DFT results

With PBEsol, we obtain for CrMnPt6 [P4/mmm] (-2% biaxial strain in the (110) plane) (remark: doubtful) an E(ε) − E(0) of 15.49 meV per atom.